Computed values

At the B2GP-PLYP-D3(BJ)//ωB97X-D3(BJ) level, the gas-phase DI process e⁻ + Zr(NCO)<sub>4</sub> → 2e⁻ + Zr(NCO)<sub>3</sub>⁺ + NCO (remark: not checked against measurements) shows a thermodynamic threshold energy at 0 K of 12.56 eV.

At the r2SCAN-D4//ωB97X-D3(BJ) level, the gas-phase dissociative ionization e⁻ + Au(C2H4) → Au⁺ + C2H4 + 2 e⁻ (remark: not checked against measurements) shows a thermodynamic threshold energy at 0 K of 10.41 eV.

At the r2SCAN-D4//ωB97X-D3(BJ) level, the gas-phase dissociative ionization e⁻ + Nb(OMe) → Nb + OCH3⁺ (rearranged) + 2 e⁻ (remark: not checked against measurements) shows a thermodynamic threshold energy at 0 K of 11.51 eV.

At the ωB97M-V//ωB97X-D3(BJ) level, the gas-phase ion-pair formation e⁻ + TiCl3(NEt2) → TiCl3⁻ + NEt2⁺ (rearranged) + e⁻ (remark: not checked against measurements; far from the other functionals) shows a thermodynamic threshold energy at 0 K of 5.82 eV.

At the B2GP-PLYP-D3(BJ)//ωB97X-D3(BJ) level, electron-impact cracking of AlH(NH<sub>3</sub>) gas to Al(NH<sub>3</sub>)⁺ + H + 2e⁻ (remark: not checked against measurements) shows a thermodynamic threshold energy at 0 K of 7.86 eV.

At the CCSD(T)//ωB97X-D3(BJ) level, the gas-phase dissociative ionization e⁻ + TiCl2(OEt) → TiCl(OEt)⁺ + Cl + 2 e⁻ (remark: not checked against measurements) shows a thermodynamic threshold energy at 0 K of 11.91 eV.

According to PBE0-D3(BJ)//ωB97X-D3(BJ), the gas-phase ion-pair formation e⁻ + SiH2(NMe2)2 → SiH2(NMe2)⁺ + NMe2⁻ + e⁻ (remark: not checked against measurements) has a thermodynamic threshold energy at 0 K of 9.72 eV.

At the PBE0-D3(BJ)//ωB97X-D3(BJ) level, the gas-phase dissociative ionization e⁻ + GeMe3(NEt2) → GeMe2(NEt2) + CH3⁺ + 2 e⁻ (remark: not checked against measurements) shows a thermodynamic threshold energy at 0 K of 13.15 eV.

According to ωB97M-V//ωB97X-D3(BJ), the gas-phase ion-pair formation e⁻ + HCl → Cl⁻ + H⁺ + e⁻ (remark: not checked against measurements) has a thermodynamic threshold energy at 0 K of 14.26 eV.

At the B2GP-PLYP-D3(BJ)//ωB97X-D3(BJ) level, the gas-phase dissociative ionization e⁻ + GeH2(PH3) → GeH(PH3)⁺ + H + 2 e⁻ (remark: not checked against measurements) shows a thermodynamic threshold energy at 0 K of 9.54 eV.

At the ωB97M-V//ωB97X-D3(BJ) level, the gas-phase dipolar dissociation e⁻ + W(CO)<sub>4</sub>(OH<sub>2</sub>) → W(CO)<sub>4</sub>⁻ + H<sub>2</sub>O⁺ + e⁻ (remark: not checked against measurements) shows a thermodynamic threshold energy at 0 K of 11.78 eV.

At the ωB97M-V//ωB97X-D3(BJ) level, the gas-phase dissociative ionization e⁻ + In(Me-amd) → In + Me-amd⁺ (rearranged) + 2 e⁻ (Me-amd: N,N'-dimethylacetamidinato) (remark: not checked against measurements) shows a thermodynamic threshold energy at 0 K of 11.39 eV.

According to ωB97M-V//ωB97X-D3(BJ), the gas-phase dissociative electron attachment e⁻ + MnCp(NH2) → Mn(NH2) + Cp⁻ (remark: not checked against measurements; a ground state's spin is unsure) has a thermodynamic threshold energy at 0 K of 1.70 eV.

According to B2GP-PLYP-D3(BJ)//ωB97X-D3(BJ), the gas-phase dissociative electron attachment e⁻ + BCl3(NCMe) → BCl2(NCMe) + Cl⁻ (NCMe: acetonitrile) (remark: not checked against measurements) has a thermodynamic threshold energy at 0 K of 0.14 eV.

At the r2SCAN-D4//ωB97X-D3(BJ) level, the dissociative (e,2e) reaction of gas-phase SiO yielding Si⁺ and atomic O (remark: not checked against measurements) shows a thermodynamic threshold energy at 0 K of 16.33 eV.

At the B2GP-PLYP-D3(BJ)//ωB97X-D3(BJ) level, the gas-phase ion-pair formation e⁻ + MeSO3H → CH2SO2OH⁺ (as loosely held pieces) + H⁻ + e⁻ (parent molecule: methanesulfonic acid) (remark: not checked against measurements; DFT may falsely share the charge between the ion's pieces) shows a thermodynamic threshold energy at 0 K of 10.54 eV.